We ran PET-MAD-S 1.6 (machine-learned potential) on NaHSe [Ama2] and found that its bulk modulus is 13 GPa.
We ran r²SCAN-L on LiRuF₆ [P312] (remark: doubtful) and found that its hole mass (harmonic mean over directions) is 4.988 m_e.